Computed values

At the TM level, the KLiS (100) surface (space group P4/nmm) (4.3 Å thick) shows an ionisation energy of 3.11 eV.
At the HSE06 level, the CuBiS<sub>2</sub> (100) surface (space group Fdd2) (7.6 Å thick) shows an ionisation energy of 4.69 eV.
According to LDA, the ordered Si<sub>0.5</sub>Sn<sub>0.5</sub> (100) surface (space group Pmna) (slab thickness 4.2 Å, H-passivated) has an ionisation energy of 5.05 eV.
At the TM level, a freestanding sheet of CuBiSeTe (space group R-3m) (2L) shows an ionisation energy of 5.06 eV.
At the PBEsol level, the HgP<sub>2</sub> (001) surface (space group P4<sub>3</sub>2<sub>1</sub>2) (9.8 Å thick) shows an ionisation energy of 4.82 eV.
According to r2SCAN+D3(BJ)-ATM, the (11-20) surface of CaHfO3 (space group R-3) (11.0 Å film) has an ionisation energy of 6.36 eV.
According to PBEsol, a freestanding sheet of MoSSe (remark: doubtful) has an ionisation energy of 6.05 eV.
At the PBEsol level, a film with its surfaces parallel to the (11-20) planes of FrCrSe<sub>2</sub> (roughly 8 angstroms thick, using the ordered phase's crystallographic axes) shows an ionisation energy of 2.89 eV.
At the HSE06 level, the Mn<sub>2</sub>SbVO<sub>6</sub> (010) surface (space group P2<sub>1</sub>/c) (5.4 Å thick) (remark: not the ground state) shows an ionisation energy of 7.01 eV.
At the LDA level, a freestanding sheet of ordered Hf<sub>0.4</sub>Zr<sub>0.6</sub>Se<sub>2</sub> (space group C2/m) (2L) shows an ionisation energy of 5.76 eV.
According to r²SCAN, the (11-20) surface of InBSb2 (space group P3m1) (6.1 Å film) has an ionisation energy of 4.04 eV.
At the LDA level, the Ba<sub>2</sub>PbF<sub>6</sub> (100) surface (space group Immm) (8.6 Å thick) shows an ionisation energy of 5.93 eV.
At the rev-vdW-DF2 level, a film with its surfaces parallel to the (001) planes of HfSnO<sub>4</sub> (approximately 10 Å thick, indexed in the ordered unit cell, with Se on the outermost O sites) shows an ionisation energy of 6.55 eV.
According to vdW-DF-cx, a freestanding sheet of 12H-cadmium diiodide (space group P-3m1) (1-layer) has an ionisation energy of 6.42 eV.
According to HSE06, the (001) surface of CaZnAs (space group C2/m) (12.7 Å film) has an ionisation energy of 3.33 eV.
According to PBEsol, the (100) surface plane of distrontium cerium oxide (Sr<sub>2</sub>CeO<sub>4</sub>) (space group Pbam) (12.1 Å thick) has an ionisation energy of 5.01 eV.
At the r²SCAN level, the VNbO<sub>4</sub> (100) surface (space group P-42<sub>1</sub>m) (9.4 Å thick) shows an ionisation energy of 5.65 eV.
At the r²SCAN level, a freestanding sheet of P<sub>2</sub>WO<sub>8</sub> (space group P-3m1) (2L) shows an ionisation energy of 10.13 eV.
According to PBEsol, the pyrite-type GeN<sub>2</sub> (001) surface (9.4 Å thick) has an ionisation energy of 4.96 eV.
At the mTASK level, the CaAs<sub>2</sub> (010) surface (space group Pnma) (9.4 Å thick) shows an ionisation energy of 3.67 eV.
According to WC, the InGa<sub>4</sub>P<sub>4</sub>Sb (100) surface (space group Imm2) (7.9 Å thick) has an ionisation energy of 5.08 eV.
At the HSE12 level, the MgZn<sub>2</sub>S<sub>2</sub>Te (100) surface (space group Imm2) (10.0 Å thick) shows an ionisation energy of 5.86 eV.
According to r²SCAN, the Pb<sub>3</sub>S<sub>2</sub>Se (010) surface (space group P2<sub>1</sub>/m) (8.4 Å thick) has an ionisation energy of 4.77 eV.
According to LDA, the InAl<sub>3</sub>As<sub>3</sub>Sb (11-20) surface (space group P3m1) (4.2 Å thick) has an ionisation energy of 5.54 eV.
According to r²SCAN, a neutral Pt-on-Hf antisite (site 1 of 2) in a sheet of Hf3PtS8 (36-atom cell) has an ionisation energy of 6.58 eV.
At the r²SCAN level, the BaMgH<sub>4</sub> (110) surface (space group Cmcm) (3.9 Å thick) shows an ionisation energy of 4.80 eV.
At the PBEsol+D3(BJ) level, a freestanding sheet of As<sub>2</sub>OS<sub>2</sub> (space group P1) (1-layer) shows an ionisation energy of 5.62 eV.
At the r²SCAN level, the CaHgBr<sub>2</sub> (11-20) surface (space group R-3m) (6.2 Å thick) shows an ionisation energy of 5.60 eV.
At the LDA level, a freestanding sheet of magnesium telluride (MgTe) (space group R-3m) (3L) shows an ionisation energy of 5.73 eV.
According to PBEsol, the (110) surface plane of iron difluoride (FeF<sub>2</sub>) (space group C2/m) (12.0 Å thick) (remark: not the ground state) has an ionisation energy of 4.66 eV.
At the vdW-DF-cx level, the ordered Mg<sub>0.5</sub>Cd<sub>0.5</sub>Te (110) surface (space group Pmn2<sub>1</sub>) (11.9 Å thick) shows an ionisation energy of 5.64 eV.
According to HSE06+D3, a freestanding sheet of Ti<sub>2</sub>PdS<sub>6</sub> (space group P-1) (1-layer) has an ionisation energy of 6.15 eV.